Compound; Space group; Case; lab value; Theory; Result
FeS (iron(II) sulfide); #129; +1% axial strain in the [100] direction; FeS (P-62c): band gap = 0.1 eV (p-type); HISS; calculated bandgap 0.0 eV
BaAuZn₂Sn; #107; -; -; HSE06; minimum optical phonon frequency ω_min at the Γ point (imaginary modes negative) 51.00 1/cm